DFT results

HSE06 ΔSCF on r²SCAN geometries run on zinc-blende ZnS (space group F-43m), Cl on S's site next to a vacancy of S, charge +1, atom: Zn with 2 S at 2.47 Å, 1 Cl at 2.85 Å and 2 Zn at 2.85 Å, 1.5 Å from the defect (remark: such values missed their lab check, which had only other elements) finished: Zn 2p binding energy shift with respect to the pristine bulk = 0.73 eV
r²SCAN+rVV10 run on clean (-111) facet of m-HfO2, band of the skeletal bend at N bonded to two C and Hf (mixed with the skeletal bend at Hf bonded to N and six O; the lower in wavenumber of 2 such; one mode per cell) at the reacting site after the step SiMe2(NMe2)2 → SiMe2(NMe2)* + NMe2*, 1.3 nm² cell (remark: not checked against measurements; the product may have lower forms; less sure, as it couples to atoms that were held) finished: IR band intensity per simulation cell (electric field along the surface normal) = 6.7 km/mol
PBEsol + harmonic transition-state theory on rescaled r²SCAN geometries and vibrations run on Au (space group Fm-3m), interstitial boron diffusion, under 1 bar each of B2H6 and H2, as if the solution stayed dilute and no compound formed (remark: the same calculation in r2SCAN missed its lab check on diffusivities; beyond the dilute limit, so only a formal value) finished: common logarithm of the permeability coefficient in atoms per metre per second at 800 °C = 17.9
PBEsol at r²SCAN's lattice run on 3C-SiC (space group F-43m), carbon-on-silicon antisite defect paired with oxygen substituting for carbon, 3C polytype, charge +1, C3v symmetry, local vibrational mode: the 2nd highest of 2, mostly of atoms other than the defect's C and O, 2-fold degenerate, in a phonon gap (remark: its lab check passed, but had no case like this) finished: wave number within the harmonic approximation = 685 1/cm
PBEsol run on bare Ru(0001), band of the rock of CH3 bonded to C (the 3rd highest in wavenumber of 4 such; 2 modes per cell) at the reacting site after the step AlMe2(OiPr) → AlMe(OiPr)* + Me*, 1.0 nm² cell (remark: such values missed their lab check in r2SCAN+rVV10; the product may have lower forms) finished: intensity-weighted mean harmonic frequency = 870 1/cm
PBEsol (partly with r²SCAN force constants) + T-matrix run on zinc-blende GeSi (space group F-43m), Br on Ge's site, ordered model, charge +1 (remark: not checked against measurements; rough, as its electronic state depends on the k-points; the real, disordered material conducts heat much less well) finished: lowest resonant phonon-scattering frequency, sharp or broad, from the scattering phase shifts = 1.7 THz
transition-state theory with Eckart tunneling on PW6B95-D3(BJ)//ωB97X-D3(BJ) run on O + Ta(CH3)3Cl2 → OH + Ta(CH2)(CH3)2Cl2 (abstraction, gas phase) (remark: not checked against measurements; in ωB97M-V at 300 °C it's limited by collisions, so only an upper bound; overstated, as the saddle lies below the reactants; the pair may be trapped as a complex) finished: log₁₀ of the second-order rate constant (cm³ molecule⁻¹ s⁻¹) in the infinite-pressure limit at 100 °C = -9.2, log₁₀ of the second-order rate constant (cm³ molecule⁻¹ s⁻¹) in the infinite-pressure limit at 200 °C = -9.2, log₁₀ of the second-order rate constant (cm³ molecule⁻¹ s⁻¹) in the infinite-pressure limit at 300 °C = -9.2, log₁₀ of the second-order rate constant (cm³ molecule⁻¹ s⁻¹) in the infinite-pressure limit at 400 °C = -9.1
RPBE//r²SCAN+rVV10 run on H-covered Ir(111) at a coverage of 11.8 H atoms/nm², starting from the clean surface, 0.76 nm² cell (remark: r2SCAN+rVV10 missed its lab check on level shifts) finished: Φ = 5.29 eV, ΔWF vs. unmodified surface = -0.07 eV
HSE06 run on InGaZnO4 (space group P2/m), zinc-on-gallium antisite defect paired with an oxygen-site vacancy, Ga and Zn ordered in rows, charge 0, spin 1/2, on the O site with 2 Ga and 2 Zn at a mean 1.99 Å, about Cs symmetry, nucleus: In with 6 O at 2.15 to 2.21 Å, 3.57 Å from the atom with the most spin, mean of 2 alike (remark: this charge is never the stable one; the isotropic part lacks core polarization) finished: smallest-magnitude principal value of the ¹¹⁵In hyperfine tensor = 58.9 MHz, principal ¹¹⁵In hyperfine coupling constant of intermediate magnitude = 59.0 MHz, largest-magnitude principal component of the indium-115 hyperfine interaction = 62.0 MHz
r²SCAN run on interstitial Y in amorphous LaAlO3, Fermi level at mid-gap (remark: not checked against measurements; a learned potential made the glass) finished: lowest-energy charge state = 3 e
HSE06 on r²SCAN geometries run on amorphous ternary oxide containing indium and zinc in a mole ratio of 1 to 5, Zn atom (bonded to 4 O; 3.01 Å from the defect) at interstitial H (charge +1; as a hydroxyl; nearest metals Zn at 2.3 Å, Zn at 2.4 Å, Zn at 2.6 Å, Zn at 2.7 Å and Zn at 2.8 Å) (remark: such values missed their lab check; a learned potential made the glass; includes a lasting rearrangement of the glass) finished: ⁶⁷Zn quadrupole coupling C_Q (eQV_zz/h) = 35.7 MHz
r²SCAN+rVV10 run on H-covered Si(110) with one adatom bound to each topmost Si, etch step F2(g) → F (on a further Si and its neighbour Si) + F (on the site's own Si), with the surface's Si-Si parted (the first reaction of F2 near the Si-Si chain bond of (*Si)(*SiH)SiF2; once the site has reacted with 1 HF), 1.25 nm² cell (remark: not checked against measurements) finished: ΔE_ads prior to reaction (< 0 when bound) = -0.12 eV, energy of the product state with respect to the non-interacting reactants = -6.27 eV
rev-vdW-DF2 run on Si3H8* → SiH3SiH2SiH2* + H* on Ni/Si-terminated NiSi(111) with 1.3 iPr-amd per nm², 1.54 nm² cell, iPr-amd: N,N'-diisopropylacetamidinate (remark: this method missed its lab check on clean surfaces' barriers; getting through the layer probably has a higher barrier; the clean surface's cell may differ in width) finished: TS energy shift, covered minus clean surface, gas-referenced = 0.19 eV
HSE06-D3(BJ)//r²SCAN+rVV10 run on bare InP(110) surface, etch step *InBr + Br2(g) → *InBr-Br + Br (on 1 P), where Br is shared with In (Br2 splitting its Br-Br bond; once the site has reacted with 1 Br2), 1.47 nm² cell (remark: not checked against measurements) finished: ΔE_ads before reaction (negative if bound) = -1.02 eV, reaction energy ΔEr from the isolated reactants to the product = -1.86 eV
HSE06 (partly with r²SCAN force constants) + T-matrix and Boltzmann transport run on zincite (ZnO), chromium substituting for zinc, charge +1, 3 unpaired electrons, no free-carrier scattering, 1e20 defects/cm³, 300 K, relaxation-time approximation (remark: the same calculation in r2SCAN missed its lab check on dopants that give free carriers; the defect's scattering is probably a little low; leaves out scattering by the defect's spin or reorientation) finished: frequency below which phonons carry 50% of the heat = 2.1 THz, phonon mean-free-path threshold below which 50% of heat conduction occurs = 92 nm
r²SCAN with semicore states run on amorphous ternary oxide containing indium and zinc in a mole ratio of 1 to 3, O atom (bonded to 1 In and 3 Zn at 1.98 to 2.28 Å), defect-free, quenched sample 6 (remark: such values missed their lab check; a learned potential made the glass) finished: ¹⁷O QCC (C_Q) = 2.25 MHz
HSE06 run on bixbyite In2O3 (space group Ia-3), N on O's site next to Ti on In's site, charge +1, spin 1/2, on the In site with 6 O at a mean 2.19 Å, about C1 symmetry, nucleus: O with 3 In at 2.12 to 2.25 Å and 1 Ti at 2.14 Å, 2.58 Å from the atom with the most spin (remark: this charge is never the stable one) finished: p-orbital spin population in the atom's PAW sphere = 0.083 electrons
LAK on r²SCAN+rVV10 geometries run on 2H-WSe2 (P63/mmc) with Fe on 4.17% of the W sites (6.7×10²⁰ cm⁻³), bulk layered crystal, periodic array of neutral dopants, at the undoped r2SCAN+rVV10 lattice, site symmetry -6m2, no spin-orbit coupling (remark: not checked against measurements; another form is close in energy, and other methods may prefer it) finished: doping-induced conduction band edge shift (aligned at the host cores) = 0.038 eV, spectral weight PKm(k) of the conduction band edge state = 84 %, Fe character at the bottom of the conduction band = 4.1 %, difference in conduction band edge energy between spin channels (minority minus majority) = -0.150 eV
r²SCAN with HSE06 band edges run on ferroelectric LiNbO3 (space group R3c), yttrium substituting for niobium (remark: a further charge may be stable) finished: highest stable charge q = 0.00 e
r²SCAN run on amorphous In-Ga-Zn oxide (In:Ga:Zn = 1:1:4), Zn atom (bonded to 4 O; 3.89 Å from the defect) (the higher in shift of 2 such) at an O vacancy with one H 4.2 Å away (charge -1; as H on metal; the missing O was bonded to 1 In and 3 Zn; the metals nearest to the vacant site are Ga at 1.5 Å, In at 1.8 Å, Zn at 2.5 Å, Zn at 2.6 Å and Zn at 3.3 Å) (remark: not checked against measurements; a learned potential made the glass; metals trap two of the electrons, and in HSE06 such forms are almost never as stable as charge +1; without the cell's charged background, about 0.2 eV higher per unit of positive charge; with the core hole its sign may differ) finished: initial-state chemical shift of the Zn 1s binding energy from its mean in the defect-free film = 0.34 eV, initial-state chemical shift of the Zn 1s XPS binding energy from the same atom's defect-free value = -0.14 eV
r²SCAN+rVV10 run on perovskite KNbO3, (111) film at -2% biaxial strain, space group R3m (remark: not checked against measurements) finished: O contribution to the valence band maximum = 1, fraction of Nb character at the bottom of the conduction band = 0.85, fraction of O character at the bottom of the conduction band = 0.13
r²SCAN+rVV10 run on restructured low-cristobalite SiO2(101) carrying NH2, after uptake of 2.5 HCl nm⁻², 1.63 nm² cell (remark: the surface is metastable, as it has a lower form) finished: mean Bader charge per added hydrogen atom bonded to 1 N = 0.47 e, mean length of the H-N bonds formed by added H with N coordination number 1 = 1.037 Å
r²SCAN+rVV10 run on (0001) face of β-Si3N4 bearing 6.0 NH2 and 6.0 NH per 100 Å², reaction Si-N-H* + AlMe3 → Si-N-AlMe2* + CH4 (next cycle's ligand exchange; following N-H* + SiCl4 → N-SiCl3* + HCl and then N-SiCl3* + NH3 → N-SiCl2(NH2)* + HCl and then N-SiCl2(NH2)* + NH3 → N-SiCl(NH2)2* + HCl and then N-SiCl(NH2)2* + NH3 → N-Si(NH2)3* + HCl; the grafted Si is bonded to one NH of the surface), 1.50 nm² cell (remark: not checked against measurements) finished: ΔE_ads of the pre-reaction complex (negative when bound) = -1.61 eV, overall reaction energy ΔE (isolated reactants → isolated products) = -2.05 eV, energy of reaction ΔEr at the most favourable site studied (reactants and products both separated) = -2.34 eV, reaction energy from isolated reactants to adsorbed products (before desorption) = -2.17 eV, energy required to desorb the gaseous product = 0.12 eV
HSE06 run on rhombohedral LaAlO3 (space group R-3c), palladium at an interstitial site, in the lowest form on its migration path (remark: rough, as the host's stress is far from linear; depends on the cell's size; not checked against measurements) finished: lowest of the three principal elastic dipole components, charge +2, Fermi level pinned to the VBM (positive = lattice dilation) = 18.6 eV, second-largest principal value of the elastic dipole tensor Pij at q = +2 with the Fermi level at the valence band edge (positive sign for expansion) = 22.5 eV, highest principal component of the elastic dipole tensor, P_max (charge state +2, Fermi level at the valence band maximum, positive for expansion of the host) = 39.4 eV
r²SCAN+rVV10 run on hydroxyl-terminated MgO(111) slab with 13.1 bridging OH per nm², modified by substituting Br for 6.6 OH per nm², removal of one surface atom as MgBr2(g), 0.92 nm² cell (remark: not checked against measurements; a rebuilt layer, which a real surface needn't reach; an upper bound) finished: minimum removal energy over the sites sampled, any ligands coming from the surface = 1.89 eV
RPBE//rev-vdW-DF2 run on reaction Co(iPr-dad)* → Co(CH3CH(CH3)NCHCNCH(CH3)CH3)* + H* on Co/Si-terminated CoSi2(110), iPr-dad: 1,4-diisopropyl-1,4-diazabutadiene (remark: this method puts whole depositions too far uphill) finished: ΔrE for separately adsorbed species = 0.06 eV
ωB97X-D3(BJ) run on reactant complex of the gas-phase protolysis Ir(acac)(cod) + HCOOH → Ir(HCOO)(cod) + Hacac, singlet; Hacac: acetylacetone (enol), acac: acetylacetonate, cod: 1,5-cyclooctadiene finished: Ir-O bond length (bond that breaks during the reaction) = 2.06 Å, Ir-O MBO (bond broken on reaction) = 0.78, H-O bond length (bond that breaks during the reaction) = 1.00 Å, H-O MBO (bond broken on reaction) = 0.90, distance between the Ir and O atoms that become bonded in the reaction = 4.09 Å, Mayer bond order of the Ir–O bond formed in the reaction = 0.00
HSE06 at r²SCAN's lattice run on HfZrO4 (space group Pc), oxygen self-interstitial, polar orthorhombic phase, Hf and Zr in alternate (001) planes, charge -2, C1 symmetry finished: average O–Zr bond length over 2 bonds to the defect O = 2.085 Å
rev-vdW-DF2//r²SCAN+rVV10 run on (0001) surface of fluorinated α-Al2O3, 10.2 F atoms/nm², ligand transfer F* + AlCl(CH3)2 → Cl* + AlF(CH3)2, which hands Cl to a top Al atom (originally bonded to 2 O and 2 F; already with 1 Cl in place of as many F), 1.37 nm² cell (remark: not checked against measurements; the starting surface has a lower form) finished: ΔE_ads before reaction (negative if bound) = -1.53 eV, overall reaction energy, separated reactants to separated products = 1.00 eV
harmonic transition-state theory on optB88-vdW//rev-vdW-DF2 run on the reaction Ti(CH3)Cl3* + H* → Ti(CH3)Cl2* + HCl* on N/Ti-terminated TiN(100) (remark: the same calculation in rev-vdW-DF2 missed its lab check on barriers; freeing the products takes more than this barrier; the path's real top is probably higher; only an estimate, as no saddle converged; a reactant or product has no intact minimum) finished: log10 of the forward reaction rate per site in s⁻¹ at unit coverages and 200 °C = -8.3, log10 of the forward reaction rate per site in s⁻¹ at unit coverages and 300 °C = -4.1, log10 of the forward reaction rate per site in s⁻¹ at unit coverages and 400 °C = -1.2
r²SCAN run on amorphous ternary oxide containing gallium and zinc in a mole ratio of 5 to 1, Ga atom (with a share of the trapped electrons; neighbours O at 1.90, 1.90 and 1.95 Å; nearest metal Ga at 2.56 Å; 1.46 Å from the defect) at an O vacancy with one H 2.9 Å away (charge -1; as H on metal; the missing O was bonded to 3 Ga; the metals nearest to the vacant site are Ga at 1.5 Å, Ga at 1.6 Å, Ga at 2.1 Å, Ga at 3.1 Å and Ga at 3.5 Å) (remark: a learned potential made the glass; metals trap two of the electrons) finished: sphere-projected s population difference for the same atom (defective minus defect-free) = 0.09
r²SCAN+rVV10 run on Cl-exchanged Ge(100)-(2×1):H (one H per dimer atom) with 4.7 H per nm² converted to Cl, 1.28 nm² cell (remark: from a provisional projection) finished: Cl-Ge ICOHP (avg.), added Cl attached to 1 Ge = -6.45 eV, mean BO(Cl–Ge) by ICOBI, added Cl bonded to 1 Ge = 0.90